Simulation summary

- B2 TiRu (No. 221): PBEsol density of states within about 0.2 eV of the Fermi level 0.263 states/eV per atom, mean Fermi velocity 6.892 10⁵ m/s, shear modulus (Hill average) 117.2 GPa, Young's modulus (Hill average) 301.6 GPa, elastic constant C11 452.4 GPa, elastic constant C12 126.4 GPa
- tetragonal Nb2Ga (No. 139): PET-MAD-S 1.6 (machine-learned potential) volume 17.3 Å³/atom
- rhombohedral ScInSe3 (No. 160): rev-vdW-DF2 volume 26.5 Å³/atom
- rhombohedral HfNb2WC4 (No. 160): PBEsol energy of formation -0.56 eV/atom